DFT results

## Ba3Fe2GaO9 (space group P-3m1, trigonal)
r2SCAN+U results
ρλ figure of merit along the worst transport axis: 52.8 ×10⁻¹⁶ Ω m²
transport spin polarization Pt: 88 %

## ScRhAl2 (space group Cmcm, orthorhombic)
DFT (r2SCAN) results
ρλ figure of merit along the worst transport axis: 13.4 ×10⁻¹⁶ Ω m²

## Ca2MnPd4As3 (space group P-4m2)
DFT (r2SCAN) results
ρλ figure of merit along the worst transport axis: 22.2 ×10⁻¹⁶ Ω m²

## Y4SnGeC (space group Cmcm)
DFT (r2SCAN) results
ρλ figure of merit along the worst transport axis: 159 ×10⁻¹⁶ Ω m²

## Ni3Cu2Ge2 (space group R-3m, rhombohedral)
DFT (r2SCAN) results
ρλ figure of merit along the worst transport axis: 14.7 ×10⁻¹⁶ Ω m²

## Y2Pt4Ga3Al (space group P-4m2, tetragonal)
DFT (r2SCAN) results
ρλ figure of merit along the worst transport axis: 34.8 ×10⁻¹⁶ Ω m²

## Nb3PdC (space group Cmcm, orthorhombic)
DFT (r2SCAN) results
ρλ figure of merit along the worst transport axis: 18.4 ×10⁻¹⁶ Ω m²

## Ti4Ru3Cu (space group Pmmm)
DFT (r2SCAN) results
ρλ figure of merit along the worst transport axis: 19.5 ×10⁻¹⁶ Ω m²

## CaMg4Pd5 (space group P4/mmm, tetragonal)
DFT (r2SCAN) results
ρλ figure of merit along the worst transport axis: 16.9 ×10⁻¹⁶ Ω m²

## Hf2Pd (space group I4/mmm, tetragonal)
DFT (r2SCAN) results
ρλ figure of merit along the worst transport axis: 12.2 ×10⁻¹⁶ Ω m²

## Sr8Mg2Au (space group C2/m)
DFT (r2SCAN) results
ρλ figure of merit along the worst transport axis: 36.5 ×10⁻¹⁶ Ω m²
transport spin polarization Pt: -5 %

## Y2InPb3 (space group Cmmm, orthorhombic)
DFT (r2SCAN) results
ρλ figure of merit along the worst transport axis: 19.1 ×10⁻¹⁶ Ω m²

## Hf6BBi2 (space group P-62m)
DFT (r2SCAN) results
ρλ figure of merit along the worst transport axis: 151 ×10⁻¹⁶ Ω m²

## CaPdSn4 (space group P21/m, monoclinic)
DFT (r2SCAN) results
ρλ figure of merit along the worst transport axis: 21.3 ×10⁻¹⁶ Ω m²

## MgZnIn2 (space group R-3m)
DFT (r2SCAN) results
ρλ figure of merit along the worst transport axis: 16.5 ×10⁻¹⁶ Ω m²

## Ni8AlB2 (space group C2/m, monoclinic)
DFT (r2SCAN) results
ρλ figure of merit along the worst transport axis: 14.2 ×10⁻¹⁶ Ω m²

## Sc3Zr4Al (space group Immm, orthorhombic)
DFT (r2SCAN) results
ρλ figure of merit along the worst transport axis: 34.0 ×10⁻¹⁶ Ω m²

## YAg6Ga2 (space group P4/mmm, tetragonal)
DFT (r2SCAN) results
ρλ figure of merit along the worst transport axis: 12.9 ×10⁻¹⁶ Ω m²

## Ti5Ta2Nb (space group Fmm2, orthorhombic)
DFT (r2SCAN) results
ρλ figure of merit along the worst transport axis: 10.0 ×10⁻¹⁶ Ω m²

## Ti2O (dititanium oxide) (space group Pnnm, orthorhombic)
DFT (r2SCAN) results
ρλ figure of merit along the worst transport axis: 56.1 ×10⁻¹⁶ Ω m²

## Zr2Ni2Ge (space group C2/c, monoclinic)
DFT (r2SCAN) results
ρλ figure of merit along the worst transport axis: 18.8 ×10⁻¹⁶ Ω m²

## YPd4CuGa2 (space group R-3m, rhombohedral)
DFT (r2SCAN) results
ρλ figure of merit along the worst transport axis: 15.4 ×10⁻¹⁶ Ω m²

## Sc4PdInAl2 (space group R-3m, rhombohedral)
DFT (r2SCAN) results
ρλ figure of merit along the worst transport axis: 22.3 ×10⁻¹⁶ Ω m²

## La4Ce3YN8 (space group R-3m)
DFT (r2SCAN) results
ρλ figure of merit along the worst transport axis: 32.3 ×10⁻¹⁶ Ω m²
transport spin polarization Pt: -44 %

## La4BBrCl4 (space group C2/m, monoclinic)
r2SCAN+rVV10 results
ρλ figure of merit along the worst transport axis: 230 ×10⁻¹⁶ Ω m²

## Pt7Ag4 (space group C2/m, monoclinic)
DFT (r2SCAN) results
ρλ figure of merit along the worst transport axis: 20.8 ×10⁻¹⁶ Ω m²

## HfZr2Fe2Pd2As4 (space group Pm)
DFT (r2SCAN) results
ρλ figure of merit along the worst transport axis: 171 ×10⁻¹⁶ Ω m²
transport spin polarization Pt: -26 %

## Ca5PuS6 (space group C2/m, monoclinic)
DFT (r2SCAN) results
ρλ figure of merit along the worst transport axis: 84.8 ×10⁻¹⁶ Ω m²
transport spin polarization Pt: -1 %

## RhAgZn6 (space group Pmm2, orthorhombic)
DFT (r2SCAN) results
ρλ figure of merit along the worst transport axis: 16.4 ×10⁻¹⁶ Ω m²

## Pd2AuSn4 (space group R-3m, rhombohedral)
DFT (r2SCAN) results
ρλ figure of merit along the worst transport axis: 18.8 ×10⁻¹⁶ Ω m²

## Li4Zn2F9 (space group P-3c1)
DFT (r2SCAN) results
ρλ figure of merit along the worst transport axis: 71.2 ×10⁻¹⁶ Ω m²
transport spin polarization Pt: -100 %

## Ti4Nb4Pt (space group Fmmm, orthorhombic)
DFT (r2SCAN) results
ρλ figure of merit along the worst transport axis: 20.0 ×10⁻¹⁶ Ω m²